First-principles data

loss of one I atom from adsorbed BHI to the Mo(110) surface, leaving BH* and I*
functional: r2SCAN+rVV10//rev-vdW-DF2
remark: the same calculation in rev-vdW-DF2 missed its lab check; no saddle, as the path falls straight to the products; the top lies below the separated reactants or products
barrier along the proposed path, relative to the adsorbed reactant: -0.01 eV